Calculated properties

Calculations on a vacuum-separated HfO$_2$ ($\bar{1}$11) slab containing 6 cation layers and constructed from the monoclinic structure (space group P21/c) (unpassivated, 44 Å² cell containing 2 Sc_Hf and 1 oxygen vacancy, dopants in the second cation layer from the surface) with PBEsol on r2SCAN+rVV10 geometries (remark: not checked against measurements) yield a solution energy (taking up bixbyite Sc2O3 and giving off monoclinic HfO2) of 0.643 eV per Sc and a doping-induced change in the vacuum level difference (dopant-side surface minus opposite surface) of 0.02 eV.